Simulation summary

orthorhombic CoInUS3 (Cmcm) / r²SCAN / density of states at the Fermi level: 0.27 per eV per atom / unenhanced Sommerfeld coefficient γ: 3.78 mJ/(mol K²)
monoclinic Ca4AgGa (C2/c) / r²SCAN / density of states at the Fermi level: 0.62 per eV per atom / unenhanced Sommerfeld coefficient γ: 8.70 mJ/(mol K²)
Ce3Tl (Pm-3m) / r²SCAN / density of states at the Fermi level: 1.91 per eV per atom
tetragonal WMnAl (I4mm) / r²SCAN / density of states at the Fermi level: 0.40 per eV per atom / unenhanced Sommerfeld coefficient γ: 2.82 mJ/(mol K²) / N(EF) including spin-orbit coupling: 0.38 per eV per atom
Y6CSe2 (P21/c) / r2SCAN+rVV10 / density of states at the Fermi level: 0.56 per eV per atom / unenhanced Sommerfeld coefficient γ: 11.88 mJ/(mol K²)
Sr3Zn (P4/mmm) / r²SCAN / density of states at the Fermi level: 0.58 per eV per atom / unenhanced Sommerfeld coefficient γ: 5.48 mJ/(mol K²)
MgNb2Se4 (C2/m) / r²SCAN / density of states at the Fermi level: 0.22 per eV per atom / unenhanced Sommerfeld coefficient γ: 3.71 mJ/(mol K²)
orthorhombic Y6Cu2Ag (Immm) / r²SCAN / density of states at the Fermi level: 0.84 per eV per atom / unenhanced Sommerfeld coefficient γ: 17.82 mJ/(mol K²)
BaSrZn2 (Pmc21) / r²SCAN / density of states at the Fermi level: 0.40 per eV per atom / unenhanced Sommerfeld coefficient γ: 3.72 mJ/(mol K²)
triclinic Cu2AuF8 (P-1) / r2SCAN+rVV10 / density of states at the Fermi level: 0.45 per eV per atom / unenhanced Sommerfeld coefficient γ: 11.8 mJ/(mol K²)
orthorhombic BaSr2Al2 (Cmc2_1) / r2SCAN+rVV10 / density of states at the Fermi level: 0.82 per eV per atom / unenhanced Sommerfeld coefficient γ: 9.60 mJ/(mol K²)
Sr2LaRh (P4/nmm) / r²SCAN / density of states at the Fermi level: 0.56 per eV per atom / unenhanced Sommerfeld coefficient γ: 5.24 mJ/(mol K²)
monoclinic Zr3Se4 (C2/m) / r²SCAN / density of states at the Fermi level: 0.43 per eV per atom / unenhanced Sommerfeld coefficient γ: 7.00 mJ/(mol K²)
tetragonal TiVPt2 (P4/mmm) / r²SCAN / density of states at the Fermi level: 0.61 per eV per atom / unenhanced Sommerfeld coefficient γ: 5.72 mJ/(mol K²)
tetragonal SrCaZn (I4mm) / r²SCAN / density of states at the Fermi level: 0.62 per eV per atom / unenhanced Sommerfeld coefficient γ: 4.41 mJ/(mol K²)
BaSr2Zn2 (C2/c) / r²SCAN / density of states at the Fermi level: 0.64 per eV per atom / unenhanced Sommerfeld coefficient γ: 7.50 mJ/(mol K²)